First-principles data

1. CsAuO in #63: DFT (r2SCAN) (remark: without LO-TO splitting) highest zone-center phonon frequency 525 cm-1
2. InAlO$_{3}$ in #161: CAM-B3LYP+SOC calculated band gap 7.30 eV
3. FrMnBr$_{3}$ in #194: optB86b-vdW+U (remark: not the ground state) net magnetic moment 1.00 μB/atom
4. MgNi$_{2}$In in #194: SevenNet-0 (machine-learned potential) volume 15.4 Å³/atom
5. Ta4NbW in C2/m, +1.6% biaxial strain in the (010) plane: rev-vdW-DF2 volume 17.9 Å³/atom
6. ordered Cd$_{0.25}$Zn$_{0.75}$S$_{0.75}$Se$_{0.25}$ in #160: SOGGA calculated band gap 1.47 eV
7. hcp Li in P63/mmc: BLYP calculated band gap 0.00 eV; vs observed: Li (phase not stated): band gap 0 eV (a metal, no gap)
8. LaNiCuSi in #186: DFT-PBEsol volume 17.6 Å³/atom